Simulation summary

PtSe (P42/mmc), holes; HSE06 + spin-orbit coupling; Seebeck coefficient α for a doping density of 1e+18/cm³ at 900 K: 677 μV K⁻¹; Seebeck coefficient α for a doping density of 1e+19/cm³ at 900 K: 553 μV K⁻¹; Seebeck coefficient α for a doping density of 1e+20/cm³ at 900 K: 357 μV K⁻¹; Seebeck coefficient α for a doping density of 1e+21/cm³ at 900 K: 176 μV K⁻¹